HSE06 on r²SCAN geometries run on amorphous InGaZnO4 quenched at 3 K/ps, O atom (bonded to 1 In and 2 Ga; 2.52 Å from the defect) at an O vacancy holding two H (charge +2; as one H on metal and a hydroxyl; the missing O was bonded to 2 In and 1 Ga; nearest metals Ga at 1.9 Å, In at 2.0 Å, In at 2.3 Å, Ga at 3.3 Å and Zn at 3.6 Å) (remark: such values missed their lab check; a learned potential made the glass) finished: ¹⁷O C_Q = 5.67 MHz
ωB97X-D3(BJ) run on transition state of the gas-phase reaction Al(CH3)3 + Si(OH)3(Si(OH)3) → Al(Si(OH)3)(CH3)2 + Si(OH)3(CH3), singlet path, step 1 of 2; second reactant: a molecular model of an oxygen vacancy, which is an Si-Si bond; surface modeled: silica (remark: another of the model's groups binds in the highest saddle, which may lie too low) finished: absolute frequency of the imaginary mode = 183 cm^-1, length of the shorter additional bond between the reactants (Al-O) = 1.95 Å, bond order (Mayer) of the shorter extra aluminum–oxygen bond joining the two reactants = 0.54, Al–O bond length for the longer additional bond between the two reactants = 2.03 Å, bond order (Mayer) of the longer extra aluminum–oxygen bond joining the two reactants = 0.47, Hirshfeld fragment charge (first reactant) = -0.21 e